formula, case, theory, remark, result
a-SiCN:H with 39 at.% H (modeled as Si36N22C28H54), "reaction Si-N + HCl → Si-Cl + H-N of one molecule with one Si-N bond, at one 1.77 Å bond picked as typical, with the attacked Si bonded to 3 N and 1 C, and the leaving N to 3 Si at angles of 118° and 122° to the bond, with the molecule beside it, before it reacts", r²SCAN+rVV10, the glass is a bond-switching model; the molecule is no longer intact at the start, distance between the attacked Si and the leaving N 1.93 angstrom; d(Si–Cl) between the attacked atom and the Cl from the molecule 3.71 angstrom; distance of the transferred hydrogen atom from the molecule's chlorine atom 2.16 angstrom; N(leaving)–H(transferred) distance 1.06 angstrom
non-crystalline Hf2Si2O5N2, "reaction Si-N + NH3 → Si-NH2 + H-N of one molecule with one Si-N bond, at one 1.78 Å bond picked for a low transition state and for a low product, with the attacked Si bonded to 3 O and 1 N, and the leaving N to 3 Si at angles of 116° and 120° to the bond, in the product", r²SCAN+rVV10, a learned potential made the glass; other bonds change too, distance between the attacked Si and the leaving N 3.54 angstrom; d(Si–N) between the attacked atom and the N from the molecule 1.68 angstrom; distance of the transferred hydrogen atom from the molecule's nitrogen atom 2.75 angstrom; N(leaving)–H(transferred) distance 1.02 angstrom
non-crystalline Si4O5N2, "reaction Si-N + H2O → Si-OH + H-N of one molecule with one Si-N bond, at one 1.84 Å bond picked for a low transition state and for a low product, with the attacked Si bonded to 3 O and 1 N, and the leaving N to 3 Si at angles of 110° and 142° to the bond, at the transition state", r²SCAN+rVV10, a learned potential made the glass, distance between the attacked Si and the leaving N 2.22 angstrom; d(Si–O) between the attacked atom and the O from the molecule 1.85 angstrom; distance of the transferred hydrogen atom from the molecule's oxygen atom 0.98 angstrom; N(leaving)–H(transferred) distance 2.16 angstrom
hydrogenated amorphous silicon nitride (SiN:H) with 20% H (modelled as Si44N62H26), "reaction Si-N + H2O → Si-OH + H-N of one molecule with one Si-N bond, at one 1.71 Å bond picked as typical, with the attacked Si bonded to 4 N, and the leaving N to 3 Si at angles of 111° and 131° to the bond, with the molecule beside it, before it reacts", r²SCAN+rVV10, the glass is a bond-switching model, distance between the attacked Si and the leaving N 1.71 angstrom; d(Si–O) between the attacked atom and the O from the molecule 4.95 angstrom; distance of the transferred hydrogen atom from the molecule's oxygen atom 0.97 angstrom; N(leaving)–H(transferred) distance 5.84 angstrom
a-SiOCN containing 11 at.% H (Si40O40N18C10H14 cell), "reaction Si-N + NH3 → Si-NH2 + H-N of one molecule with one Si-N bond, at one 1.8 Å bond picked for a low transition state, with the attacked Si bonded to 1 O, 2 N and 1 C, and the leaving N to 3 Si at angles of 111° and 131° to the bond, with the molecule beside it, before it reacts", r²SCAN+rVV10, the glass is a bond-switching model; other bonds change too, distance between the attacked Si and the leaving N 1.81 angstrom; d(Si–N) between the attacked atom and the N from the molecule 3.75 angstrom; distance of the transferred hydrogen atom from the molecule's nitrogen atom 1.02 angstrom; N(leaving)–H(transferred) distance 2.59 angstrom
a-SiBCN containing 8 at.% H (Si28B24N54C8H10 cell), "reaction Si-N + H2O → Si-OH + H-N of one molecule with one Si-N bond, at one 1.71 Å bond picked as typical, with the attacked Si bonded to 3 N and 1 C, and the leaving N to 1 H and 2 Si at angles of 114° and 128° to the bond, with the molecule beside it, before it reacts", r²SCAN+rVV10, the glass is a bond-switching model, distance between the attacked Si and the leaving N 1.71 angstrom; d(Si–O) between the attacked atom and the O from the molecule 4.91 angstrom; distance of the transferred hydrogen atom from the molecule's oxygen atom 0.97 angstrom; N(leaving)–H(transferred) distance 3.02 angstrom
non-crystalline Si3N4, "reaction Si-N + HCl → Si-Cl + H-N of one molecule with one Si-N bond, state: product, site: one 1.77 Å bond selected for low TS energy, attacked Si neighbours: 4 N, leaving N neighbours: 3 Si, angles to the bond at N: 108°, 123°", r²SCAN+rVV10, a learned potential made the glass; the molecule splits at another bond first; the attacked bond doesn't fully break, distance between the attacked Si and the leaving N 1.91 angstrom; d(Si–Cl) between the attacked atom and the Cl from the molecule 2.62 angstrom; distance of the transferred hydrogen atom from the molecule's chlorine atom 2.24 angstrom; N(leaving)–H(transferred) distance 1.04 angstrom